Q: What does DFT-HSE06 give for MgTi2Ir3 [P4/mmm]?
A: The C33 is 248.0 GPa, the C44 is 97.79 GPa, the ν_VRH is 0.261, the longitudinal wave velocity of the polycrystalline aggregate is 4.957 km s⁻¹, the speed of sound (shear waves, polycrystal) is 2.819 km s⁻¹ and the Debye temperature from elastic wave velocities is 379.0 K.

Task: estimate the DFT-PBEsol result for WRu5 [P-62m].
Answer: C33 689.8 GPa, C44 199.0 GPa, direction-averaged Drude plasma frequency 5.487 eV, Drude plasma frequency for light polarized in the basal plane 5.699 eV, ⟨ρλ⟩ (orientational average) 8.247 10⁻¹⁶ Ω m² and (ρλ)_ab 7.756 10⁻¹⁶ Ω m²

Q: What does DFT-PBEsol give for BaScMg2In2 [P-3m1]?
A: The C33 is 61.07 GPa, the C44 is 23.70 GPa, the direction-averaged Drude plasma frequency is 3.349 eV, the Drude plasma frequency for light polarized in the basal plane is 3.757 eV, the Drude plasma frequency for light polarized along c is 2.328 eV and the ⟨ρλ⟩ (orientational average) is 18.84 10⁻¹⁶ Ω m².

Q: What does DFT-PBEsol give for LiCu2PSe4 [I-42m]?
A: The C33 is 71.35 GPa, the C44 is 28.81 GPa, the ν_VRH is 0.336, the longitudinal wave velocity of the polycrystalline aggregate is 4.167 km s⁻¹, the speed of sound (shear waves, polycrystal) is 2.073 km s⁻¹ and the Debye temperature from elastic wave velocities is 252.0 K.

Q: What does DFT-PBEsol give for Y2Pt3Si [R-3m]?
A: The C33 is 298.1 GPa, the C44 is 55.93 GPa, the direction-averaged Drude plasma frequency is 4.569 eV, the Drude plasma frequency for light polarized in the basal plane is 3.480 eV, the Drude plasma frequency for light polarized along c is 6.197 eV and the ⟨ρλ⟩ (orientational average) is 15.72 10⁻¹⁶ Ω m².

Q: What does DFT-PBEsol give for Ti2V3Mn [R-3m]?
A: The C33 is 262.1 GPa, the C44 is 50.11 GPa, the ν_VRH is 0.373, the longitudinal wave velocity of the polycrystalline aggregate is 6.383 km s⁻¹, the speed of sound (shear waves, polycrystal) is 2.874 km s⁻¹ and the Debye temperature from elastic wave velocities is 402.2 K.

Q: What does DFT-PBEsol give for ZrW2N3 [R32]?
A: The C33 is 757.5 GPa, the C44 is 168.2 GPa, the ν_VRH is 0.262, the longitudinal wave velocity of the polycrystalline aggregate is 6.880 km s⁻¹, the speed of sound (shear waves, polycrystal) is 3.909 km s⁻¹ and the Debye temperature from elastic wave velocities is 589.2 K.

Q: What does DFT-PBEsol give for LiGaS2 [P-4m2]?
A: The C33 is 67.77 GPa, the C44 is 21.75 GPa, the ν_VRH is 0.313, the longitudinal wave velocity of the polycrystalline aggregate is 5.154 km s⁻¹, the speed of sound (shear waves, polycrystal) is 2.690 km s⁻¹ and the Debye temperature from elastic wave velocities is 333.3 K.

Task: estimate the DFT-PBEsol result for Ta2Nb3CN4 [P-6m2].
Answer: C33 826.4 GPa, C44 210.2 GPa, ν_VRH 0.235, longitudinal wave velocity of the polycrystalline aggregate 7.544 km s⁻¹, speed of sound (shear waves, polycrystal) 4.438 km s⁻¹ and Debye temperature from elastic wave velocities 663.3 K

Task: estimate the HSE06+D3(BJ) result for Pt3SSe2Te3 [P3m1].
Answer: C33 78.36 GPa, C44 61.60 GPa and ν_VRH 0.243

Q: What does optB88-vdW give for ZrWS3Te [P3m1]?
A: The C33 is 48.00 GPa, the C44 is 8.84 GPa and the ν_VRH is 0.286.

Q: What does DFT-PBEsol give for InGa5AlAs7 [R3m]?
A: The C33 is 137.4 GPa, the C44 is 34.41 GPa, the ν_VRH is 0.255, the empirically estimated Vickers hardness is 5.919 GPa, the longitudinal wave velocity of the polycrystalline aggregate is 4.816 km s⁻¹ and the speed of sound (shear waves, polycrystal) is 2.763 km s⁻¹.

Task: estimate the DFT-PBEsol result for NaAlSnO4 [I-4].
Answer: C33 49.25 GPa, C44 25.88 GPa, ν_VRH 0.291, longitudinal wave velocity of the polycrystalline aggregate 4.543 km s⁻¹, speed of sound (shear waves, polycrystal) 2.467 km s⁻¹ and Debye temperature from elastic wave velocities 327.9 K

Q: What does DFT-PBEsol give for Pt2CdGa [P4/mmm]?
A: The C33 is 224.8 GPa, the C44 is 53.53 GPa, the ν_VRH is 0.382, the longitudinal wave velocity of the polycrystalline aggregate is 3.979 km s⁻¹, the speed of sound (shear waves, polycrystal) is 1.739 km s⁻¹ and the Debye temperature from elastic wave velocities is 233.8 K.

Q: What does DFT-PBEsol give for Mg3AlGaSe6 [R3m]?
A: The C33 is 92.24 GPa, the C44 is 10.14 GPa, the ν_VRH is 0.374, the longitudinal wave velocity of the polycrystalline aggregate is 4.203 km s⁻¹, the speed of sound (shear waves, polycrystal) is 1.885 km s⁻¹ and the Debye temperature from elastic wave velocities is 219.0 K.

Q: What does B3LYP give for Ca2LaTaO6 [R-3]?
A: The C33 is 202.6 GPa, the C44 is 61.99 GPa, the ν_VRH is 0.281, the longitudinal wave velocity of the polycrystalline aggregate is 6.252 km s⁻¹, the speed of sound (shear waves, polycrystal) is 3.451 km s⁻¹ and the Debye temperature from elastic wave velocities is 466.4 K.

Q: What does DFT-PBEsol give for Ta2PtTi3 [R-3m]?
A: The C33 is 340.8 GPa, the C44 is 105.4 GPa, the ν_VRH is 0.299, the longitudinal wave velocity of the polycrystalline aggregate is 5.036 km s⁻¹, the speed of sound (shear waves, polycrystal) is 2.698 km s⁻¹ and the Debye temperature from elastic wave velocities is 353.1 K.

Q: What does DFT-PBEsol give for Ta2HfVN4 [P4mm]?
A: The C33 is 493.1 GPa, the C44 is 77.34 GPa, the ν_VRH is 0.320, the longitudinal wave velocity of the polycrystalline aggregate is 6.163 km s⁻¹, the speed of sound (shear waves, polycrystal) is 3.173 km s⁻¹ and the Debye temperature from elastic wave velocities is 485.9 K.

Task: estimate the DFT-PBEsol result for ZnMoN2 [P63/mmc].
Answer: C33 479.8 GPa, C44 61.64 GPa, ν_VRH 0.318, longitudinal wave velocity of the polycrystalline aggregate 7.249 km s⁻¹, speed of sound (shear waves, polycrystal) 3.747 km s⁻¹ and Debye temperature from elastic wave velocities 586.6 K

Task: estimate the N12 result for MgLaPt2P2 [P-3m1].
Answer: C33 79.54 GPa, C44 33.80 GPa, ν_VRH 0.362, longitudinal wave velocity of the polycrystalline aggregate 3.917 km s⁻¹, speed of sound (shear waves, polycrystal) 1.823 km s⁻¹ and Debye temperature from elastic wave velocities 234.4 K

Task: estimate the DFT-PBEsol result for Sc3RuPt2 [P4/mmm].
Answer: C33 250.0 GPa, C44 60.16 GPa, direction-averaged Drude plasma frequency 4.866 eV, Drude plasma frequency for light polarized in the basal plane 5.269 eV, Drude plasma frequency for light polarized along c 3.936 eV and ⟨ρλ⟩ (orientational average) 14.35 10⁻¹⁶ Ω m²

Q: What does DFT-PBEsol give for Ti3VC2 [R-3m]?
A: The C33 is 259.3 GPa, the C44 is 40.67 GPa, the ν_VRH is 0.311, the longitudinal wave velocity of the polycrystalline aggregate is 7.183 km s⁻¹, the speed of sound (shear waves, polycrystal) is 3.763 km s⁻¹ and the Debye temperature from elastic wave velocities is 543.7 K.

Task: estimate the DFT-PBEsol result for TaWGeSi3 [P4mm].
Answer: C33 458.2 GPa, C44 200.7 GPa, direction-averaged Drude plasma frequency 3.874 eV, Drude plasma frequency for light polarized in the basal plane 4.487 eV, Drude plasma frequency for light polarized along c 2.182 eV and ⟨ρλ⟩ (orientational average) 21.69 10⁻¹⁶ Ω m²

Q: What does DFT-HSE06 give for SrPbF6 [R-3]?
A: The C33 is 45.32 GPa, the C44 is 37.08 GPa, the ν_VRH is 0.296, the longitudinal wave velocity of the polycrystalline aggregate is 3.920 km s⁻¹, the speed of sound (shear waves, polycrystal) is 2.111 km s⁻¹ and the Debye temperature from elastic wave velocities is 248.9 K.

Task: estimate the DFT-PBEsol result for Ta3Nb2 [R-3m].
Answer: C33 287.2 GPa, C44 62.95 GPa, ν_VRH 0.359, longitudinal wave velocity of the polycrystalline aggregate 4.509 km s⁻¹, speed of sound (shear waves, polycrystal) 2.113 km s⁻¹ and Debye temperature from elastic wave velocities 272.4 K

Q: What does DFT-PBEsol give for Ca3Mg2Al [P4/mmm]?
A: The C33 is 34.37 GPa, the C44 is 35.05 GPa, the direction-averaged Drude plasma frequency is 4.668 eV, the Drude plasma frequency for light polarized in the basal plane is 4.739 eV, the Drude plasma frequency for light polarized along c is 4.524 eV and the ⟨ρλ⟩ (orientational average) is 14.39 10⁻¹⁶ Ω m².

Q: What does WC give for Rb3LuCl6 [R-3]?
A: The C33 is 17.53 GPa, the C44 is 2.60 GPa, the ν_VRH is 0.408, the longitudinal wave velocity of the polycrystalline aggregate is 2.481 km s⁻¹, the speed of sound (shear waves, polycrystal) is 0.980 km s⁻¹ and the Debye temperature from elastic wave velocities is 102.3 K.

Q: What does DFT-PBEsol give for TiMo2AlC2 [P63/mmc]?
A: The C33 is 387.1 GPa, the C44 is 162.7 GPa, the ν_VRH is 0.251, the longitudinal wave velocity of the polycrystalline aggregate is 7.877 km s⁻¹, the speed of sound (shear waves, polycrystal) is 4.541 km s⁻¹ and the Debye temperature from elastic wave velocities is 657.9 K.

Task: estimate the HISS result for Ba4MgAl [P4/mmm].
Answer: C33 19.28 GPa, C44 9.88 GPa, ν_VRH 0.188, longitudinal wave velocity of the polycrystalline aggregate 2.827 km s⁻¹, speed of sound (shear waves, polycrystal) 1.752 km s⁻¹ and Debye temperature from elastic wave velocities 157.9 K

Q: What does DFT-HSE06 give for V4GaSn [P4/mmm]?
A: The C33 is 272.5 GPa, the C44 is 115.1 GPa, the ν_VRH is 0.272, the longitudinal wave velocity of the polycrystalline aggregate is 6.308 km s⁻¹, the speed of sound (shear waves, polycrystal) is 3.530 km s⁻¹ and the Debye temperature from elastic wave velocities is 479.4 K.

Task: estimate the DFT-HSE06 result for Hf2Ti2O [P4/mmm].
Answer: C33 278.0 GPa, C44 117.2 GPa, ν_VRH 0.253, longitudinal wave velocity of the polycrystalline aggregate 5.256 km s⁻¹, speed of sound (shear waves, polycrystal) 3.023 km s⁻¹ and Debye temperature from elastic wave velocities 395.6 K

Task: estimate the DFT-r2SCAN result for Zr2N2S [P-3m1].
Answer: C33 265.7 GPa, C44 98.87 GPa, ν_VRH 0.285, longitudinal wave velocity of the polycrystalline aggregate 7.147 km s⁻¹, speed of sound (shear waves, polycrystal) 3.922 km s⁻¹ and Debye temperature from elastic wave velocities 532.5 K